crystal, symmetry, case, method, remark, electronic density of states near the Fermi level (within about 0.4 eV) [states/eV per atom]
Ga₆N₃AsP₂, No. 157, "Zn(Ga) (next to 3 N), x_Zn = 5.56%", vdW-DF-cx, -, 0.113
Nb₂W₂S₅Se₃, No. 156, -, PBE+D3(BJ), -, 0.368
nickeline (NiAs), P63/mmc, "neutral As-on-Ni antisite, 32-atom cell", DFT (LDA), -, 0.540
IrO₂, No. 205, -, DFT (PBEsol), doubtful, 0.607
GeSSe, No. 156, "Vac(Se)× (site 1 of 2), supercell of 24 atoms", rev-vdW-DF2, -, 0.250
PtNiAl₂, No. 31, "Ga(Ni), x_Ga = 25%", DFT (r2SCAN), -, 0.316
TaMoSe₄, No. 187, "P(Se) (next to 3 Mo), substitution level 1/16", DFT (LDA), doubtful, 0.471
rock-salt InN, No. 225, "Si(N), x_Si = 12.5%", DFT (r2SCAN), doubtful, 0.248